DFT results

- Cs2NaCrF6 (Fm-3m): TPSS total magnetic moment per atom 0.30 μ_B/atom
- LaCoPtSi2 (P4/nmm), at the lattice parameters of LaIrPtSi2: r2SCAN+rVV10 total magnetic moment per atom 0.13 μ_B/atom
- Ba2MnSO6 (P4/mmm): HSE (remark: not the ground state) total magnetic moment per atom 0.39 μ_B/atom
- WNi7 (Fm-3m), +0.8% uniaxial strain along [111]: r²SCAN (remark: doubtful) total magnetic moment per atom 0.21 μ_B/atom
- ZrCrPt6 (P4/mmm): GGA-PBEsol total magnetic moment per atom 0.36 μ_B/atom
- Cs2RbMnO4 (Imm2), spins up-up-down: HSE total magnetic moment per atom 0.08 μ_B/atom
- HfNb2Cr2N5 (Imm2): GGA-PBEsol total magnetic moment per atom 0.35 μ_B/atom
- LaFeO3 (R-3c), spin-parallel state: DFT-LDA total magnetic moment per atom 0.58 μ_B/atom [lab value: LaFeO3 (orthorhombic perovskite, Pnma): saturation moment per atom 0.0088 μB (single crystal, in a saturating field, weak ferromagnetic moment of canted antiferromagnet, bulk)]
- YMn3Al3GaO12 (R-3), spins parallel: r²SCAN total magnetic moment per atom 0.60 μ_B/atom
- Ba3Mn2FeO9 (P3m1), -1.5% biaxial strain in the (0001) plane: r²SCAN total magnetic moment per atom 0.27 μ_B/atom
- Sc3Cu4 (I4/mmm), (001) plane strained biaxially by +1.6%, remaining dimensions unchanged: r2SCAN+rVV10 total magnetic moment per atom 0.14 μ_B/atom
- CrBrI2 (Ama2): r²SCAN (remark: not the ground state) total magnetic moment per atom 0.75 μ_B/atom
- RuAgCo (Pmm2): r²SCAN total magnetic moment per atom 0.75 μ_B/atom
- BaVI4 (P2/m), spin-parallel state: DFT-LDA total magnetic moment per atom 0.50 μ_B/atom
- RuPtCuAl3 (Pmm2): GGA-PBEsol total magnetic moment per atom 0.12 μ_B/atom
- Ta2Re2STe7 (P3m1), on the lattice of V2Re2STe7: GGA-PBEsol total magnetic moment per atom 0.05 μ_B/atom
- wolframite-type MnMoO4 (P2/c), under biaxial strain of -1.5% in the (001) plane: r²SCAN total magnetic moment per atom 0.83 μ_B/atom
- CmS2 (P21/m): MS1 total magnetic moment per atom 0.00 μ_B/atom
- Mn2FePt9 (P-3m1): HISS total magnetic moment per atom 1.36 μ_B/atom
- MnFe5CoGe (P2/m), under biaxial strain of +3% in the (100) plane: r²SCAN total magnetic moment per atom 2.26 μ_B/atom
- CsVSb (P4/nmm): TASK total magnetic moment per atom 0.00 μ_B/atom
- Li2GaMnSe4 (P2/m), FM ordering: r²SCAN total magnetic moment per atom 0.49 μ_B/atom
- Co3SiGe2 (P-3m1): WC total magnetic moment per atom 0.29 μ_B/atom
- V2FePt5 (Cmmm): GGA-PBEsol (remark: doubtful) total magnetic moment per atom 0.20 μ_B/atom
- LaMnPtGe2 (I-4m2), under biaxial strain of -3% in the (001) plane: DFT-LDA total magnetic moment per atom 0.00 μ_B/atom
- CuZn2P2O8 (P-1): r²SCAN total magnetic moment per atom 0.08 μ_B/atom
- Fe5Si (P-3m1): GGA-PBEsol total magnetic moment per atom 1.57 μ_B/atom
- Rb3CrTe4 (I-43m): r²SCAN total magnetic moment per atom 0.12 μ_B/atom
- Ag2Cr2SnS6 (C2/m), C2/m atomic arrangement with 33% mixed pairs: TASK total magnetic moment per atom 0.55 μ_B/atom
- MnAg3Se4 (I-42m), ferromagnetic (101) planes stacked antiferromagnetically: EV93 total magnetic moment per atom 0.00 μ_B/atom
- Hg3Mn4S3Te4 (R3m): r²SCAN total magnetic moment per atom 1.42 μ_B/atom
- MoVS2Se2 (P-6m2): rMS-RPBEl total magnetic moment per atom 0.16 μ_B/atom